DFT results

When Mg4IrBi in C2/c is calculated with r2SCAN, the real part of the relative permittivity at 633 nm is 2.2 and the imaginary part of the dielectric constant at a wavelength of 633 nm is 15.

When hexagonal Ga2Cu3Sr in P6/mmm is calculated with r2SCAN, the calculated electronic band gap is 0.0 eV.